Task: estimate the DFT-LDA result for AuAg2Sn4 (C2/m).
Answer: density of states within about 0.2 eV of the Fermi level 0.396 states/eV per atom

Q: What does r2SCAN meta-GGA give for Ti3Ru (Fm-3m) (at 10 GPa)?
A: The density of states within about 0.2 eV of the Fermi level is 0.751 states/eV per atom, the mean Fermi velocity is 4.125 10⁵ m/s, the spin polarisation near the Fermi level is -4.20 % and the largest spin moment on one atom is 1.216 μB.

Q: What does TASK give for Sr2HfSnS6 (P4mm)?
A: The density of states within about 0.2 eV of the Fermi level is 0.084 states/eV per atom.

Q: What does MGGAC give for Mg2Y3Sn (P-3m1)?
A: The density of states within about 0.2 eV of the Fermi level is 0.473 states/eV per atom.